Simulation summary

NiAl₇ (#12), -1.5% biaxial strain in the (001) plane | DFT (PBEsol) | mean atomic volume 14.7 Å3/atom
Hf₃Zr₅N₈ (#156) | DFT (PBEsol) | DOS near E_F (about ±0.4 eV) 0.258 states/eV per atom
KHgSb (#194) | SevenNet-l3i5+D3(BJ) (machine-learned potential) (remark: doubtful: it relaxed to a cell whose proportions differ from the given one's by over 8%) | ΔH_f -0.38 eV/atom
Pt₆TiSi₂ (#174) | PET-OMat-S (machine-learned potential) | ΔH_f -0.65 eV/atom
AlIn3O6 (R-3), R3 order with 12% unlike pairs | DFT (r2SCAN) (remark: doubtful) | directionally averaged hole effective mass (harmonic mean) 1.422 m₀
Mg₂Zn₃O₅ (#160), +2.4% biaxial strain in the (0001) plane | DFT (PBEsol) | mean atomic volume 12.2 Å3/atom
LuCo₃B₂ (#191) | DFT (PBE) | DOS near E_F (about ±0.2 eV) 0.540 states/eV per atom
Hg2SSe (Amm2), on the lattice of Pb2SSe | rVV10 | nearest-neighbor distance averaged over all atoms 2.665 Å | mean distance d_avg of the 5 nearest atoms from the Hg site 3.006 Å